cobalt disilicide (CoSi2) (space group #225), dissolved Ag, element-rich limits at μ_i = μ_i(pure element) or where a vacancy formation energy reaches zero, other compounds neglected; DFT (r2SCAN) (remark: this method missed its lab check; this route is in doubt); equilibrium activation energy for diffusion by the Co vacancy mechanism, relative to its most stable site (Co-rich limit) 5.03 eV; equilibrium activation energy Q for diffusion via Si vacancies in the Co-rich limit, measured from its lowest-energy site 2.55 eV; equilibrium activation energy Q for diffusion via Co vacancies in the Si-rich limit, measured from its lowest-energy site 3.13 eV; equilibrium activation energy for diffusion by the Si vacancy mechanism, relative to its most stable site (Si-rich limit) 4.33 eV